Computed values

According to r2SCAN, a neutral oxygen monovacancy (site 4 of 4) in W$_{2}$ReO$_{9}$ [Cmmm] (supercell size: 24 atoms) has a DOS near E$_{F}$ (about ±0.4 eV) of 0.344 states/eV per atom.
According to PBEsol, WTi$_{2}$IrO$_{8}$ [Cmm2] has a DOS near E$_{F}$ (about ±0.4 eV) of 0.195 states/eV per atom, a Voigt–Reuss–Hill shear modulus of 100.8 GPa, a VRH Young's modulus of 266.5 GPa and a ν$_{H}$ of 0.322.
At the HSE06 level, a neutral niobium monovacancy in Hf$_{2}$Ta$_{2}$NbC$_{5}$ [I4/mmm] (supercell size: 50 atoms) shows a DOS near E$_{F}$ (about ±0.4 eV) of 0.182 states/eV per atom.
According to PBEsol, a mercury atom occupying an aluminum lattice site in FeCoAl$_{2}$ [P4/mmm] (doped with 12.5% mercury and biaxially strained by +2.25% in the (001) plane) has a DOS near E$_{F}$ (about ±0.4 eV) of 0.852 states/eV per atom, a degree of spin polarisation around E$_{F}$ of -41.22 %, a net magnetic moment of the simulation cell (spin only) of 3.027 μB and a maximum atom-resolved spin moment of 0.792 μB.